Computed values

At the PBEsol on r2SCAN geometries level, one impact of a neutral 25 eV Ar atom on β-Si<sub>3</sub>N<sub>4</sub>(0001) with 6.0 F per nm² alongside 6.0 NH per nm² (θ<sub>i</sub> = 0°, b = 0.15 Å from H at +0.7 Å and 0.52 Å from N at −0.2 Å relative to the top, T<sub>slab</sub> = 0 K) (remark: not checked against measurements; the slab is thin for this impact; one trajectory, not a mean) shows an E(relaxed slab) + E(departed species at rest) − E(initial slab) − E(free projectile) of 1.89 eV.

According to PBEsol ΔSCF on r2SCAN+rVV10 geometries, an N atom (bonded to 3 H, and to Pt of the surface) of intact adsorbed NH3 on pristine platinum (111) substrate (adsorbed at a surface density of 0.94 × 10¹⁴ per cm²) (remark: not checked against measurements) has an E<sub>B</sub>(N 1s) + Φ(adsorbate-free surface) − E<sub>B</sub>(N 1s of N bonded to 3 H in gas-phase NH<sub>3</sub>) of 0.34 eV.

At the r2SCAN+rVV10//rev-vdW-DF2 level, the conversion of surface-bound CH<sub>3</sub>OH to surface-bound CH<sub>3</sub>O and one H adatom on Mo(110) with acac preadsorbed at an areal density of 2.3 nm⁻² (1.75 nm² cell, acac: acetylacetonate) (remark: the same calculation in rev-vdW-DF2 missed its lab check on clean surfaces' barriers; the layer has a lower arrangement that the search missed; the barrier may be too high, as the path starts above the reactants' lowest state; the clean surface's cell may differ in width) shows a change in transition-state energy from the clean surface, with both energies relative to the gas of 0.21 eV.

According to r2SCAN+rVV10, polar orthorhombic (Pca21) ZrO2 with Ga on 6.25% of the cation sites and compensating vacancies on 1.56% of the O sites (clamped to the polar phase's (001) plane at 0% biaxial strain, in its own lowest orientation, one quasi-random Zr30Ga2O63 cell) has a volume per cation of 33.73 Å3 and a mean in-plane stress (tensile positive) of 0.0 GPa.

According to r2SCAN+rVV10, a C atom (in CH2Ga; bonded to 2 H and Ga, and to Ga of the surface) of the adsorbed product of the step O-GaMe2* → O-Ga(CH2)* + CH4 (earlier: GaMe3 binds at O-H and loses Me as CH4) on hydroxylated β-Ga<sub>2</sub>O<sub>3</sub>(010) (5.8 terminal OH/nm², 5.8 bridging OH/nm²) (adsorbed at a surface density of 0.73 × 10¹⁴ per cm²) (remark: the product may have lower forms) has a d(C–H) of 1.09 angstrom, a d(C–Ga) of 1.92 angstrom, a C–Ga(surf) bond length of 2.04 angstrom and a height h above the top non-H atom of the adsorbate-free slab of 0.1 angstrom.

According to r2SCAN meta-GGA, InAs [F-43m] (pulled along [100] under a steady isostatic pressure of 8 GPa, otherwise free to deform, stress and strain zeroed after pressurization) has a strain perpendicular to both the pulling direction and [010] at 15% axial extension of -5.3 % and a strain perpendicular to both the pulling direction and [010] at 17.5% axial extension of -6.1 %.

According to HSE06 hybrid DFT, free-standing GaS monolayer with Sb at the S site (remark: not checked against measurements) has a q = 0 formation energy w.r.t. solid Sb and α-S of 2.82 eV.

At the RPBE on r2SCAN geometries level, one impact of a neutral 25 eV Ar atom on SiO<sub>2</sub> α-quartz (0001) surface with 9.7 geminal SiOH per square nanometre after addition of 5.6 HCl per square nanometre (incident along the normal, on a line that passes 1.41 Å from Cl 2.6 Å above the top and 1.92 Å from H 2.7 Å above the top, slab at 0 K) (remark: not checked against measurements; a longer run might end differently; one trajectory, not a mean; too near zero to tell its sign) shows an E(relaxed slab) + E(departed species at rest) − E(initial slab) − E(free projectile) of -0.11 eV.

At the r2SCAN+rVV10 level, Fe_6/F-TiN(111) (full F layer on the next N sites) (remark: an idealized termination; this method missed its lab check; reactions weren't searched for, so a lower one may exist) shows an energy of the configuration with broken surface bonds relative to the lowest-energy intact one of -1.27 eV.

According to rev-vdW-DF2, the reaction Ru(chd)(CO)3* → Ru(CO)3* + chd* on Ru(10-15) precovered with 5.9 O per nm² (1.69 nm² cell, chd: 1,3-cyclohexadiene) (remark: this method missed its lab check on clean surfaces' barriers; a ligand is bound by another atom than usual; the layer rearranges into a higher form than its reference, and a lower one may exist; an adsorbed state may be short-lived; the barrier may be far too high, as the path may not begin at the reactant's lowest pose; the search may have missed a lower arrangement of the layer; DFT didn't follow the whole path) has an activation energy from the adsorbed reactant of 1.50 eV.

According to r2SCAN meta-GGA, GaN [F-43m] (under uniaxial tension along [100], all other stress components relaxed) (remark: past the first instability in r2SCAN) has a minimum acoustic wave modulus ρv_min² (35% strain in tension) of -3.7 GPa and a minimum acoustic wave modulus ρv_min² (37.5% strain in tension) of -16.6 GPa.

At the ωB97M-V/SMD//B3LYP-D4 level, the aqueous cleavage of the Mo-N bond of MoO2(OH)-NHMoO2OH (a cluster model of the oxidised surface of a nitride of Mo) by water (3 further explicit waters, in pure water, hydrolysis) (remark: this method missed its lab check; includes the metal's uptake of water; the metal may hold too few waters; forms with a further bridge, which can be much lower, were left out) shows an E<sub>el</sub>(reactant complex) − E<sub>el</sub>(separated reactants) of -96.2 kJ mol⁻¹, a transition-state electronic energy for Mo–N bond cleavage relative to separated reactants of -59.8 kJ mol⁻¹ and an electronic energy ΔE of the product complex referenced to the free reactants of -156.7 kJ mol⁻¹.